At the r2SCAN meta-GGA level, cubic NiRhCuIn intermetallic (space group F$\bar{4}$3m) shows a Fermi-level DOS projected onto Ni 3d orbitals (per eV per Ni atom) of 0.27, a Fermi-level DOS projected onto Rh 4d orbitals (per eV per Rh atom) of 0.30, a Fermi-level DOS projected onto Cu 3d orbitals (per eV per Cu atom) of 0.13, a Fermi-level DOS projected onto In 5s orbitals (per eV per In atom) of 0.030 and a Fermi-level DOS projected onto In 5p orbitals (per eV per In atom) of 0.13.
According to r2SCAN meta-GGA, orthorhombic platinum cadmium germanide (Pt$_2$CdGe) (space group Pmmn) has a Fermi-level DOS projected onto Pt 5d orbitals (per eV per Pt atom) of 0.17, a Fermi-level DOS projected onto Cd 4d orbitals (per eV per Cd atom) of 0.008, a Fermi-level DOS projected onto Ge 4s orbitals (per eV per Ge atom) of 0.076 and a Fermi-level DOS projected onto Ge 4p orbitals (per eV per Ge atom) of 0.33.
At the r2SCAN meta-GGA level, ZrGa (space group I41/amd) shows a Fermi-level DOS projected onto Zr 4d orbitals (per eV per Zr atom) of 0.81, a Fermi-level DOS projected onto Ga 4s orbitals (per eV per Ga atom) of 0.003 and a Fermi-level DOS projected onto Ga 4p orbitals (per eV per Ga atom) of 0.10.
According to r2SCAN meta-GGA, RuRh3 (space group Pm-3m) has a Fermi-level DOS projected onto Ru 4d orbitals (per eV per Ru atom) of 1.44 and a Fermi-level DOS projected onto Rh 4d orbitals (per eV per Rh atom) of 0.97.
At the r²SCAN+rVV10 level, LaScSb (space group I4/mmm) shows a Fermi-level DOS projected onto La 5d orbitals (per eV per La atom) of 0.88, a Fermi-level DOS projected onto La 4f orbitals (per eV per La atom) of 0.073, a Fermi-level DOS projected onto Sc 3d orbitals (per eV per Sc atom) of 0.87, a Fermi-level DOS projected onto Sb 5s orbitals (per eV per Sb atom) of 0.006 and a Fermi-level DOS projected onto Sb 5p orbitals (per eV per Sb atom) of 0.056.
At the r2SCAN meta-GGA level, ZrPt5Ga (space group P4/mmm) shows a Fermi-level DOS projected onto Zr 4d orbitals (per eV per Zr atom) of 0.17, a Fermi-level DOS projected onto Pt 5d orbitals (per eV per Pt atom) of 0.24, a Fermi-level DOS projected onto Ga 4s orbitals (per eV per Ga atom) of 0.024 and a Fermi-level DOS projected onto Ga 4p orbitals (per eV per Ga atom) of 0.13.
According to r2SCAN meta-GGA, monoclinic cobalt indium germanide (Co$_3$In$_2$Ge$_2$) (space group C2/m) has a Fermi-level DOS projected onto Co 3d orbitals (per eV per Co atom) of 0.71, a Fermi-level DOS projected onto In 5s orbitals (per eV per In atom) of 0.017, a Fermi-level DOS projected onto In 5p orbitals (per eV per In atom) of 0.15, a Fermi-level DOS projected onto Ge 4s orbitals (per eV per Ge atom) of 0.034 and a Fermi-level DOS projected onto Ge 4p orbitals (per eV per Ge atom) of 0.16.
At the r2SCAN meta-GGA level, cubic MgNi$_4$Ag intermetallic (space group F$\bar{4}$3m) shows a Fermi-level DOS projected onto Ni 3d orbitals (per eV per Ni atom) of 0.75 and a Fermi-level DOS projected onto Ag 4d orbitals (per eV per Ag atom) of 0.044.
At the r2SCAN meta-GGA level, Rh2CdIn (space group Fm-3m) shows a Fermi-level DOS projected onto Rh 4d orbitals (per eV per Rh atom) of 0.59, a Fermi-level DOS projected onto Cd 4d orbitals (per eV per Cd atom) of 0.013, a Fermi-level DOS projected onto In 5s orbitals (per eV per In atom) of 0.030 and a Fermi-level DOS projected onto In 5p orbitals (per eV per In atom) of 0.13.
At the r2SCAN meta-GGA level, orthorhombic strontium iridium boride (SrIrB) (space group Cmce) shows a Fermi-level DOS projected onto Sr 4d orbitals (per eV per Sr atom) of 0.17, a Fermi-level DOS projected onto Ir 5d orbitals (per eV per Ir atom) of 0.21 and a Fermi-level DOS projected onto B 2p orbitals (per eV per B atom) of 0.28.
According to r2SCAN meta-GGA, orthorhombic Mn$_6$Co$_5$Ni intermetallic (space group Immm) has a Fermi-level DOS projected onto Mn 3d orbitals (per eV per Mn atom) of 0.58, a Fermi-level DOS projected onto Co 3d orbitals (per eV per Co atom) of 0.70 and a Fermi-level DOS projected onto Ni 3d orbitals (per eV per Ni atom) of 0.22.
According to r2SCAN meta-GGA, orthorhombic LaRhGa$_4$ intermetallic (space group Cmcm) has a Fermi-level DOS projected onto La 5d orbitals (per eV per La atom) of 0.34, a Fermi-level DOS projected onto La 4f orbitals (per eV per La atom) of 0.089, a Fermi-level DOS projected onto Rh 4d orbitals (per eV per Rh atom) of 0.30, a Fermi-level DOS projected onto Ga 4s orbitals (per eV per Ga atom) of 0.044 and a Fermi-level DOS projected onto Ga 4p orbitals (per eV per Ga atom) of 0.20.